Compound & Space group & Method & Density of electronic states g(E) within roughly 0.2 eV on either side of the Fermi level [states/eV per atom] \\
\hline
TiCrAlC & P$\bar{3}$m1 & PBEsol & 0.475 \\